Q: What does r2SCAN+rVV10 give for Cu$_{3}$NpBr$_{8}$ in R$\bar{3}$m?
A: The magnetization is 0.074 T and the spin polarisation at the Fermi level is 100 %.

Q: What does DFT-r2SCAN give for Nb$_{2}$Ni$_{3}$Ge in P6$_{3}$/mmc?
A: The compression modulus is 214 GPa.

Task: estimate the DFT-r2SCAN result for CsNO3 in Pmmn.
Answer: c-axis hole effective mass 4.0 mₑ and m$_{h}$* along b 9.2 mₑ

Q: What does DFT-r2SCAN give for YScSb in P4/nmm?
A: The formation energy per atom is -1.01 eV atom⁻¹.

Task: estimate the r2SCAN+rVV10 result for Ca$_{6}$NiSb$_{2}$ in P$\bar{6}$2m.
Answer: shear elastic modulus 24.5 GPa, E-modulus 60.7 GPa, Poisson's ratio σ 0.24, mass density 3.41 g/cm3, bulk modulus (K) 38.7 GPa and universal anisotropy factor A$_{U}$ 0.10

Task: estimate the r2SCAN+rVV10 result for CsS$_{2}$ in I$\bar{4}$2d.
Answer: density of states effective mass for electrons 1.9 mₑ, CB effective density of states at 300 K 6.5e+19 cm^-3, splitting between the lowest and second-lowest conduction bands 0.40 eV, m$_{h}$* 4.5 mₑ, m*$_{DOS}$,h 7.4 mₑ and 300 K effective density of valence-band states N$_{V}$ 5.1e+20 cm^-3

Q: What does r2SCAN+rVV10 give for Li$_{6}$GeI$_{8}$ in Fm$\bar{3}$m?
A: The formation energy per atom is -1.15 eV atom⁻¹.

Task: estimate the DFT-r2SCAN result for Li$_{3}$Nb$_{4}$O$_{12}$ in P1.
Answer: elastic modulus c$_{45}$ -2.1 GPa, elastic modulus c$_{46}$ -7.9 GPa and elastic modulus c$_{56}$ 6.7 GPa

Q: What does r2SCAN+rVV10 shifted to the HSE06 gap give for LiGaThCl$_{6}$ in P$\bar{3}$1c?
A: The photon energy hν at the 1 per micron onset of direct absorption is 4.84 eV, the calculated energy difference ΔE (absorption onset minus band gap) is 0.36 eV, the photon energy hν at the 10 per micron onset of direct absorption is 5.07 eV, the α$_{direct}$ at λ = 589 nm is 0.00 per μm and the ideal solar conversion efficiency of a 0.5 micron thick PV cell without phonon-assisted absorption is 0.0 %.

Task: estimate the DFT-r2SCAN result for Y$_{2}$Pt$_{12}$Si$_{7}$ in P$\bar{3}$.
Answer: elastic modulus c$_{11}$ 299 GPa, elastic modulus c$_{12}$ 171 GPa, elastic modulus c$_{13}$ 153 GPa, elastic modulus c$_{33}$ 245 GPa, elastic modulus c$_{44}$ 61.5 GPa and elastic modulus c$_{14}$ -11.2 GPa

Task: estimate the DFT-r2SCAN result for Sr4Ag3Ge in Pmm2.
Answer: electric field gradient V$_{zz}$ at Ge -8.93 ×10²¹ V/m², germanium electric field gradient (EFG) asymmetry parameter 0.40, abs(C$_{Q}$) for Ge 42.3 MHz and highest nuclear quadrupole resonance frequency of germanium 6.96 MHz

Task: estimate the DFT-r2SCAN result for PbUO$_{4}$ in Pbcm.
Answer: mean atomic volume 15.3 Å^3/atom

Q: What does DFT-r2SCAN give for Y$_{3}$In$_{3}$Al$_{2}$ in Cmcm?
A: The 4d-projected local density of states at the Fermi level per eV per yttrium atom is 1.19, the 5s-projected local density of states at the Fermi level per eV per indium atom is 0.032, the 5p-projected local density of states at the Fermi level per eV per indium atom is 0.31 and the 3p-projected local density of states at the Fermi level per eV per aluminum atom is 0.25.

Q: What does DFT-r2SCAN give for ScRuAl in I4mm?
A: The formation energy per atom is -0.69 eV atom⁻¹.

Task: estimate the r2SCAN+U result for ZnNiO$_{2}$ in R$\bar{3}$m.
Answer: formation energy per atom -1.41 eV atom⁻¹

Q: What does r2SCAN+rVV10 give for Fr$_{2}$NaScAt$_{6}$ in Fm$\bar{3}$m?
A: The number of electrons in occupied 3d states per Sc atom is 1.6, the scandium 3d band centre (filled states only, valence band top at zero) is -1.92 eV, the number of electrons in occupied 6p states per At atom is 5.5 and the astatine 6p band centre (filled states only, valence band top at zero) is -1.42 eV.

Task: estimate the DFT-r2SCAN result for CoSbSe in Pmn21.
Answer: formation energy per atom -0.30 eV atom⁻¹

Task: estimate the DFT-r2SCAN result for Tl2RuW3O12 in C2/m.
Answer: electron effective mass m$_{e}$* along the a direction 1.2 mₑ, effective electron mass in the b direction 4.3 mₑ and out-of-plane (⊥ ab) electron effective mass m* 5.0 mₑ

Task: estimate the r2SCAN+rVV10 result for Hg$_{2}$CdTe$_{2}$S in Cmc2$_{1}$.
Answer: shear elastic modulus 13.6 GPa, E-modulus 37.3 GPa, Poisson's ratio σ 0.37, mass density 7.10 g/cm3, bulk modulus (K) 48.2 GPa and universal anisotropy factor A$_{U}$ 0.39

Q: What does DFT-r2SCAN give for Y$_{4}$S$_{3}$ in C2/m?
A: The ε$_{2}$ at 3 eV excluding the intraband (Drude) term is 4.2 and the ε$_{2}$ at 5 eV excluding the intraband (Drude) term is 3.1.

Task: estimate the DFT-r2SCAN result for BaMgZnGa in R3m.
Answer: electric field gradient V$_{zz}$ at Ba -8.71 ×10²¹ V/m², barium electric field gradient (EFG) asymmetry parameter 0.00, abs(C$_{Q}$) for Ba 49.7 MHz, highest nuclear quadrupole resonance frequency of barium 24.9 MHz, electric field gradient V$_{zz}$ at Mg 1.90 ×10²¹ V/m² and magnesium electric field gradient (EFG) asymmetry parameter 0.00

Q: What does DFT-r2SCAN give for TaNb$_{12}$Pd$_{3}$ in Pmmm?
A: The calculated energy gap is 0.00 eV.

Q: What does DFT-r2SCAN give for Y$_{2}$Ni$_{6}$Ge$_{3}$ in P$\bar{6}$2m?
A: The number of electrons in occupied 4p states per Ge atom is 3.1 and the E$_{F}$-referenced center of mass of the occupied Ge 4p partial DOS is -3.53 eV.

Task: estimate the DFT-r2SCAN result for Li2CdZnP2 in R3m.
Answer: valence-band separation E$_{v1}$ − E$_{v2}$ 0.00 eV

Task: estimate the DFT-r2SCAN result for Ni$_{9}$IrZn$_{2}$ in P4/mmm.
Answer: number of electrons in occupied 3d states per Ni atom 8.9, E$_{F}$-referenced center of mass of the occupied Ni 3d partial DOS -2.06 eV, number of electrons in occupied 5d states per Ir atom 8.1, E$_{F}$-referenced center of mass of the occupied Ir 5d partial DOS -3.68 eV, number of electrons in occupied 3d states per Zn atom 10 and E$_{F}$-referenced center of mass of the occupied Zn 3d partial DOS -7.31 eV

Task: estimate the DFT-HSE06 result for Sr$_{3}$CoN$_{3}$ in P6$_{3}$/m.
Answer: calculated energy gap 1.14 eV

Task: estimate the DFT-r2SCAN result for RbF$_{3}$ in P2$_{1}$2$_{1}$2$_{1}$.
Answer: mean Bader charge on rubidium atoms 0.93 e and mean Bader charge on fluorine atoms -0.31 e

Task: estimate the DFT-r2SCAN result for phoenicochroite (Pb$_{2}$CrO$_{5}$).
Answer: linear pressure coefficient of E$_{g}$ -131 meV/GPa, calculated volumetric deformation potential of the energy gap 5.24 eV, calculated V(∂E$_{g}$^dir/∂V) 2.51 eV and bulk modulus (K) 39.9 GPa

Q: What does r2SCAN+rVV10 shifted to the HSE06 gap give for K$_{3}$YAc$_{2}$S$_{6}$ in C2/m?
A: The refractive index n for 589 nm light polarised normal to (001) is 2.10, the b-axis refractive index at 589 nm is 2.22 and the index of refraction for a-polarized light (589 nm) is 2.22.

Task: estimate the DFT-r2SCAN result for Rh$_{2}$CrGe in I4/mmm.
Answer: electric field gradient V$_{zz}$ at Rh 2.44 ×10²¹ V/m², rhodium electric field gradient (EFG) asymmetry parameter 0.00, electric field gradient V$_{zz}$ at Cr -0.58 ×10²¹ V/m², chromium electric field gradient (EFG) asymmetry parameter 0.00, abs(C$_{Q}$) for Cr 2.10 MHz and highest nuclear quadrupole resonance frequency of chromium 1.05 MHz

Task: estimate the DFT-r2SCAN result for Fe3UB2 in P6/mmm, No. 191.
Answer: magnetization 0.22 T and spin polarisation at the Fermi level -59 %

Task: estimate the r2SCAN+U shifted to the HSE06 gap result for Na$_{3}$LaMn$_{3}$O$_{3}$(AsO$_{4}$)$_{3}$ in P6$_{3}$/m.
Answer: static index of refraction (electronic only) 1.83, ε$_{∞}$ 3.34, index of refraction at 589 nm 1.87, Δn(λ → ∞) 0.083, birefringence at a wavelength of 589 nm 0.101 and Abbe's number 22